formula  symmetry  case  functional  remark  ΔHf [eV atom⁻¹]  experimental value
Ti₂CdNiO₆  R3  -  DFT-PBEsol  -  -2.2  -
Pb2HfTiS6  Amm2  -  DFT-PBEsol  -  -1.0  -
WAgO₃  Pm-3m  -  DFT-PBEsol  -  -1.5  -
ScAgSe₂  I4₁/amd  -  MACE-MPA-0 (machine-learned potential)  -  -1.1  -
Nb₃ZrC₂N₂  P-3m1  P-3m1 chemical order, 12% hetero-pairs  DFT-r2SCAN  -  -1.1  -
MnLaGe₂O₇  Cmme  -  PBE+U  -  -2.5  -
VTaTi₂Si₄  Pmmm  -  DFT-PBEsol  -  -0.5  -
TiGe₂ (titanium digermanide)  I4/mmm  -  SCAN  doubtful: it includes the strain energy of another functional's geometry  -0.3  -
TiCr2Ta3C6  P3  -  SevenNet-0 (machine-learned potential)  -  0.0  -
In₄Te₂SeS  P3m1  -  PBE+D3(BJ)  -  -0.4  -
HgZnTe2  R-3m  -  rSCAN  doubtful: it includes the strain energy of another functional's geometry  -0.1  -
Si₅GeP₈  Cc  -  PET-MAD-S 1.6 (machine-learned potential)  -  0.0  -
Heusler SnNi₂V  Fm-3m  -  SevenNet-0 (machine-learned potential)  -  -0.1  -
In₂TeS  Fmmm  -  PET-MAD-S 1.6 (machine-learned potential)  -  -0.5  -
InB₃P₄  P-43m  -  DFT-PBEsol  -  0.0  -
Au7Zn  P2/m  -  MACE-MPA-0 (machine-learned potential)  -  0.0  -
MgPb₂SeTe₂  P-3m1  -  DFT-PBEsol  doubtful: it includes the strain energy of another functional's geometry  -0.6  -
rock-salt germanium monosulfide  -  -  WC  doubtful: it includes the strain energy of another functional's geometry  -0.3  GeS (Pnma): formation enthalpy = -69 kJ/mol, or -0.358 eV/atom (298 K)
MoTiC  P3m1  -  RPBE  doubtful: it includes the strain energy of another functional's geometry  -0.5  -
GaInLu₂O₆  P-6m2  -  DFT-r2SCAN  doubtful: it includes the strain energy of another functional's geometry  -3.0  -
ZrHfSiN₃  P3m1  -  DFT (LDA)  -  -1.5  -
HfCe₂O₆  Immm  -  DFT-PBEsol  -  -3.5  -
MoTiS₄  P-6m2  -  PET-OMat-S (machine-learned potential)  doubtful: it includes the strain energy of another functional's geometry  -1.0  -
Al₂CoMn  P4/mmm  -  SevenNet-0 (machine-learned potential)  -  -0.5  -